Computed values

We ran r²SCAN on a neutral Cd vacancy (site 4 of 6) in Cd6ZnS4Se3 (space group R3m) (42-atom cell) and found that its mean radial displacement of the defect's first coordination shell (positive outward) is -0.073 Å and its maximum displacement of a host atom from its unrelaxed position is 0.135 Å. We ran r²SCAN on v_{Zr}^{0} (13-fold site) in Zr2Nb (space group P4/nmm) (24 atoms per supercell) and found that its mean radial displacement of the defect's first coordination shell (positive outward) is -0.001 Å and its maximum displacement of a host atom from its unrelaxed position is 0.082 Å. We ran r²SCAN on As_{Fe}^{0} in Sr3Cu2Fe2As4 (space group P-3m1) (33 atoms per supercell) and found that its mean radial displacement of the defect's first coordination shell (positive outward) is 0.255 Å and its maximum displacement of a host atom from its unrelaxed position is 0.263 Å. We ran r²SCAN on a neutral Te vacancy (next to 2 Be and 2 Zn) in BeZn6S4Te3 (space group Cm) (28-atom cell) and found that its mean radial displacement of the defect's first coordination shell (positive outward) is -0.241 Å and its maximum displacement of a host atom from its unrelaxed position is 1.342 Å. When I_{Au}^{0} in Ba2AuO2I (space group R-3m) (24 atoms per supercell) is calculated with r²SCAN, the mean radial displacement of the defect's first coordination shell (positive outward) is 0.166 Å and the maximum displacement of a host atom from its unrelaxed position is 0.166 Å. We ran r²SCAN on Va_{V}^{0} in TiVO4 (space group Pnc2) (24 atoms per supercell) and found that its mean radial displacement of the defect's first coordination shell (positive outward) is 0.192 Å and its maximum displacement of a host atom from its unrelaxed position is 0.299 Å. We ran r²SCAN on v_{Zr}^{0} in HfZr2Ti2N5 (space group Immm) (50 atoms per supercell) and found that its mean radial displacement of the defect's first coordination shell (positive outward) is 0.060 Å and its maximum displacement of a host atom from its unrelaxed position is 0.135 Å. We ran GGA-PBEsol on Ti_{Au}^{0} (12-fold site) in Ti4MnAu3 (space group P4/mmm) (32 atoms per supercell) and found that its mean radial displacement of the defect's first coordination shell (positive outward) is -0.013 Å and its maximum displacement of a host atom from its unrelaxed position is 0.083 Å. When a neutral Hg-on-Te antisite (site 5 of 6) in Mg3Cd2HgTe6 (space group Cm) (36-atom cell) is calculated with r²SCAN, the mean radial displacement of the defect's first coordination shell (positive outward) is 0.136 Å and the maximum displacement of a host atom from its unrelaxed position is 1.757 Å. When v_{Rb}^{0} in RbBrCl2 (space group R-3m) (48 atoms per supercell) is calculated with r²SCAN, the mean radial displacement of the defect's first coordination shell (positive outward) is 0.041 Å and the maximum displacement of a host atom from its unrelaxed position is 0.083 Å. We ran r²SCAN on v_{Mo}^{0} in W3Mo (space group C2/m) (32 atoms per supercell) and found that its mean radial displacement of the defect's first coordination shell (positive outward) is -0.012 Å and its maximum displacement of a host atom from its unrelaxed position is 0.036 Å. We ran r²SCAN on v_{Au}^{0} in PdAu2Zn2 (space group R-3m) (35 atoms per supercell) and found that its mean radial displacement of the defect's first coordination shell (positive outward) is -0.123 Å and its maximum displacement of a host atom from its unrelaxed position is 0.356 Å. When Al_{Sb}^{0} in Fr2AlSb2 (space group C2/c) (30 atoms per supercell) is calculated with r²SCAN, the mean radial displacement of the defect's first coordination shell (positive outward) is 0.516 Å and the maximum displacement of a host atom from its unrelaxed position is 0.572 Å. We ran r²SCAN on Hf_{As}^{0} (next to 2 Hf, 4 Pd and 2 Ti) in Hf2TiPd4As4 (space group P1) (33 atoms per supercell) and found that its mean radial displacement of the defect's first coordination shell (positive outward) is -0.122 Å and its maximum displacement of a host atom from its unrelaxed position is 0.208 Å. When a neutral Ag vacancy (site 1 of 2) in CrAu12Ag3 (space group P4/mmm) (32-atom cell) is calculated with GGA-PBEsol, the mean radial displacement of the defect's first coordination shell (positive outward) is -0.045 Å and the maximum displacement of a host atom from its unrelaxed position is 0.070 Å. When v_{Pd}^{0} in Pt2PdAl (space group P4/mbm) (32 atoms per supercell) is calculated with r²SCAN, the mean radial displacement of the defect's first coordination shell (positive outward) is -0.062 Å and the maximum displacement of a host atom from its unrelaxed position is 0.131 Å.